First-principles data

compound, space group, theory, result
Fe4Te3Se, "Imm2, No. 44", r²SCAN+rVV10, Bader volume averaged over Fe sites 13.4 Å³; Bader volume averaged over Te sites 36.0 Å³; Bader volume averaged over Se sites 29.7 Å³
C6H13NO3, P-1, r²SCAN+rVV10, Bader volume averaged over C sites 7.6 Å³; Bader volume averaged over H sites 5.7 Å³; Bader volume averaged over O sites 16.0 Å³; Bader volume averaged over N sites 11.0 Å³